DFT results

Formula & Case & Method & Remark & Potential energy U, with U = 0 for the slab at rest and the projectile infinitely far away [eV] \\
\hline
bare monoclinic HfO2(-111) & one impact of a neutral 25 eV Ar atom, incident at 30° from the normal, on a line that passes 1.97 Å from O 1.0 Å below the top and 0.48 Å from Hf 1.5 Å below the top, slab at 0 K, at the moment of the greatest force on the projectile & r2SCAN+rVV10 on r2SCAN geometries & not checked against measurements; one trajectory, not a mean & 17.27 \\